First-principles data

We ran DFT (r2SCAN) on monoclinic TaBiBa2O6 (+3% biaxial strain in the (100) plane, other dimensions held) and found that its lowest optical-branch frequency at the BZ center (negative for an imaginary mode) is -108.4 cm⁻¹, its one-third of the trace of the high-frequency dielectric tensor is 5.173 and its directionally averaged long-wavelength refractive index is 2.275.
When L12 SnPt3 (Pm-3m, no. 221) (-0.5% biaxial strain in the (111) plane) is calculated with DFT (r2SCAN), the lowest optical-branch frequency at the BZ center (negative for an imaginary mode) is 85.59 cm⁻¹.
When PbNb2O6 (C2/m) is calculated with MACE-MPA-0 (machine-learned potential), the lowest optical-branch frequency at the BZ center (negative for an imaginary mode) is 50.76 cm⁻¹.
We ran MACE-MPA-0 (machine-learned potential) on As2O2Se (I4/mmm) and found that its lowest optical-branch frequency at the BZ center (negative for an imaginary mode) is -127.7 cm⁻¹.
We ran hybrid DFT (HSE06) on CdZnBa4 (Cmmm, no. 65) (-4.5% biaxial strain in the (001) plane) and found that its lowest optical-branch frequency at the BZ center (negative for an imaginary mode) is 15.15 cm⁻¹.
We ran PET-MAD-S 1.6 (machine-learned potential) on TaTiSb (P4/nmm) and found that its lowest optical-branch frequency at the BZ center (negative for an imaginary mode) is 42.84 cm⁻¹.
We ran DFT (r2SCAN) on AlIn3As2Sb2 (P3m1, no. 156) (-2% uniaxial strain along [0001]) and found that its lowest optical-branch frequency at the BZ center (negative for an imaginary mode) is 26.68 cm⁻¹.
We ran rVV10 on TiHf4S6Se4 (P3m1, no. 156) (+0.5% uniaxial strain along [1-100]) and found that its lowest optical-branch frequency at the BZ center (negative for an imaginary mode) is -38.35 cm⁻¹.
When NaGeCl3 (R3c) is calculated with r2SCAN+D3(BJ)-ATM, the lowest optical-branch frequency at the BZ center (negative for an imaginary mode) is 35.54 cm⁻¹, the one-third of the trace of the high-frequency dielectric tensor is 2.864, the directionally averaged long-wavelength refractive index is 1.692 and the extraordinary minus ordinary refractive index is -0.025.
We ran DFT (r2SCAN) on wurtzite SiGe and found that its lowest optical-branch frequency at the BZ center (negative for an imaginary mode) is 79.15 cm⁻¹.
We ran DFT-PBEsol on SnCd3Se4 (I-42m, no. 121) and found that its lowest optical-branch frequency at the BZ center (negative for an imaginary mode) is 32.04 cm⁻¹, its one-third of the trace of the high-frequency dielectric tensor is 8.407 and its directionally averaged long-wavelength refractive index is 2.900.
When NbAgNa2O4 (I-42m, no. 121) is calculated with GAM, the lowest optical-branch frequency at the BZ center (negative for an imaginary mode) is 53.82 cm⁻¹, the one-third of the trace of the high-frequency dielectric tensor is 3.106, the directionally averaged long-wavelength refractive index is 1.762 and the extraordinary minus ordinary refractive index is -0.165.